Computed values

gaseous Se(NMe2)⁻ (singlet, anion of: (dimethylamido)selenium) was studied in ωB97X-D3(BJ), where its Se-N distance equals 1.915 Å.

Within PBE0-D3(BJ), gaseous Se(hmds)2 (hmds: bis(trimethylsilyl)amido) is found to have a Se-N distance (centre to ligand) of 1.856 Å, an intrinsic atomic orbital charge on the central Se of 0.46 e and a Bader charge on the central Se of 0.70 e.

gaseous Se(NMe2) was studied in PBE0-D3(BJ), where its Se-N distance (centre to ligand) equals 1.782 Å, its intrinsic atomic orbital charge on the central Se equals -0.02 e and its Bader charge on the central Se equals 0.21 e.